crystal; space group; theory; mean distance from the O site to its 3 nearest neighbours [Å]
ordered Sn₀.₇₅Ge₀.₂₅O; #6; r²SCAN+rVV10; 2.077